According to PET-MAD-S 1.6 (machine-learned potential), a 2D sheet of Zr₄TeS₃Se₄ (remark: doubtful: the cell and its end members may not have kept one structure) has an energy of mixing from ZrSSe and ZrTeSe as such sheets of -0.316 meV/atom.
At the PET-MAD-S 1.6 (machine-learned potential) level, a 2D sheet of Zr₂TeSSe₂ (remark: doubtful: the cell and its end members may not have kept one structure) shows an energy of mixing from ZrSSe and ZrTeSe as such sheets of -1.780 meV/atom.